| Crystal | Symmetry | Method | Softest optical mode frequency at q = 0 (negative if unstable) [cm^-1] |
|---|---|---|---|
| AlPt<sub>3</sub> | Fm-3m, #225 | EAM (force field) | 91.53 |
| Na2Ag2TiS4 | C222 | PET-MAD-S 1.6 (machine-learned potential) | -49.62 |